Simulation summary

## YMo$_2$N$_3$ [P4/mmm, no. 123]
DFT (r2SCAN) results
volume: 12.2 Å³ per atom